Calculated properties

## NH3 adsorbed on bare Rh(111), coverage 1.01 per nm², intact
vdW-DF2 results
shortest adsorbate–surface N–Rh distance: 2.23 Å